DFT results

We ran HSE06 on the Ga_Si–H_i center in 4H-carborundum (4H polytype, charge -1, spin 1/2, on the quasi-cubic site of Si, about Cs symmetry, nucleus: Si with 4 C at 1.89 to 1.91 Å and 1 H at 2.00 Å, 2.0 Å from the atom with the most spin) (remark: this charge is never the stable one; the isotropic part lacks core polarization) and found that its ²⁹Si a_iso is -34.1 MHz and its ²⁹Si anisotropic HFCC A_aniso (A∥ = A_iso + 2A_aniso) is 0.54 MHz.

When the Si_Hf–Si_Hf center in zircon-type hafnium(IV) silicate (charge +2, spin 1, about C1 symmetry, nucleus: Si with 4 O at 1.60 to 1.71 Å, part of the defect, 7.06 Å from the atom with the most spin) is calculated with r2SCAN on HSE06 geometries (remark: the isotropic part lacks core polarization), the ²⁹Si a_iso is -0.01 MHz and the ²⁹Si anisotropic HFCC A_aniso (A∥ = A_iso + 2A_aniso) is -0.05 MHz.

When Os on Si's site in β-Si3N4 in P63/m (charge +2, spin 1, about Cs symmetry, nucleus: Si with 4 N at 1.71 to 1.76 Å, 3.02 Å from the atom with the most spin, mean of 2 alike) is calculated with PBEsol on HSE06 geometries (remark: the ground state is unsure; the isotropic part lacks core polarization), the ²⁹Si a_iso is -5.48 MHz and the ²⁹Si anisotropic HFCC A_aniso (A∥ = A_iso + 2A_aniso) is -1.20 MHz.

When Zn on Si's site next to interstitial Na in diamond cubic Si in Fd-3m (charge 0, spin 1/2, about Cs symmetry, nucleus: Si with 3 Si at 2.33 to 2.41 Å, 1 Zn at 2.71 Å and 1 Na at 2.77 Å, with the most spin) is calculated with DD-PBE0 on HSE06 geometries (remark: probably depends on the cell's size; the isotropic part lacks core polarization), the ²⁹Si a_iso is -82.3 MHz and the ²⁹Si anisotropic HFCC A_aniso (A∥ = A_iso + 2A_aniso) is -32.3 MHz.

When the B_Si–K_i center in α-quartz silicon(IV) oxide in #154 (charge +1, spin 1/2, about C1 symmetry, nucleus: Si with 4 O at 1.59 to 1.65 Å, 1.65 Å from the atom with the most spin) is calculated with r2SCAN on HSE06 geometries (remark: the isotropic part lacks core polarization), the ²⁹Si a_iso is 37.6 MHz and the ²⁹Si anisotropic HFCC A_aniso (A∥ = A_iso + 2A_aniso) is -0.70 MHz.

When the C_Al–Si_Al center in corundum (aluminum(III) oxide) (charge -1, spin 1/2, about C1 symmetry, nucleus: Si with 3 O at 1.61 to 1.63 Å and 1 C at 1.79 Å, part of the defect, 1.79 Å from the atom with the most spin) is calculated with r2SCAN on HSE06 geometries (remark: the isotropic part lacks core polarization), the ²⁹Si a_iso is 13.1 MHz and the ²⁹Si anisotropic HFCC A_aniso (A∥ = A_iso + 2A_aniso) is -2.75 MHz.

When Sn on Ge's site next to interstitial H in zinc-blende SiGe in F-43m (an ordered alloy, charge 0, spin 1/2, about C3v symmetry, nucleus: Si with 3 Ge at 2.39 to 2.40 Å and 1 Sn at 2.55 Å, 2.55 Å from the atom with the most spin, mean of 3 alike) is calculated with PBEsol on HSE06 geometries (remark: this charge is never the stable one; sensitive to the k-mesh; rough, as it's sensitive to the k-mesh; the isotropic part lacks core polarization), the ²⁹Si a_iso is -2.77 MHz and the ²⁹Si anisotropic HFCC A_aniso (A∥ = A_iso + 2A_aniso) is -2.50 MHz.

When the Si_In–H_i center in zinc-blende indium monophosphide in #216 (charge +1, spin 1/2, about C3v symmetry, nucleus: Si with 1 H at 1.75 Å and 3 P at 2.27 Å, part of the defect, 3.33 Å from the atom with the most spin) is calculated with HSE06 (remark: this charge is never the stable one; the isotropic part lacks core polarization), the ²⁹Si a_iso is -382 MHz and the ²⁹Si anisotropic HFCC A_aniso (A∥ = A_iso + 2A_aniso) is -44.7 MHz.

We ran DD-PBE0 on HSE06 geometries on the point defect Sc_Si in disilicon dinitride oxide (Si2N2O) in #36 (charge +1, spin 1, about C1 symmetry, nucleus: Si with 1 O at 1.61 Å and 3 N at 1.70 to 1.73 Å, 3.36 Å from the atom with the most spin) (remark: the isotropic part lacks core polarization) and found that its ²⁹Si a_iso is 14.4 MHz and its ²⁹Si anisotropic HFCC A_aniso (A∥ = A_iso + 2A_aniso) is 0.24 MHz.

We ran PBEsol on HSE06 geometries on the La_Zr–H_i center in zircon (ZrSiO4) (charge +2, spin 1, about C1 symmetry, nucleus: Si with 4 O at 1.60 to 1.64 Å, 1.64 Å from the atom with the most spin) (remark: the defect's images may have set the spin's place; the isotropic part lacks core polarization) and found that its ²⁹Si a_iso is 10.2 MHz and its ²⁹Si anisotropic HFCC A_aniso (A∥ = A_iso + 2A_aniso) is -0.20 MHz.

We ran r2SCAN on HSE06 geometries on the Ga_Ge–Si_Ge center in rutile germanium(IV) oxide in #136 (charge 0, spin 1/2, about Cs symmetry, nucleus: Si with 6 O at 1.74 to 1.84 Å, part of the defect, 1.84 Å from the atom with the most spin) (remark: the isotropic part lacks core polarization) and found that its ²⁹Si a_iso is 17.3 MHz and its ²⁹Si anisotropic HFCC A_aniso (A∥ = A_iso + 2A_aniso) is -0.20 MHz.

We ran HSE06 on the point defect Si_B in h-boron nitride in #194 (at the measured lattice, charge 0, spin 1/2, about C3v symmetry, nucleus: Si with 3 N at 1.69 Å, part of the defect and with the most spin) (remark: the isotropic part lacks core polarization) and found that its ²⁹Si a_iso is -806 MHz and its ²⁹Si anisotropic HFCC A_aniso (A∥ = A_iso + 2A_aniso) is -61.9 MHz.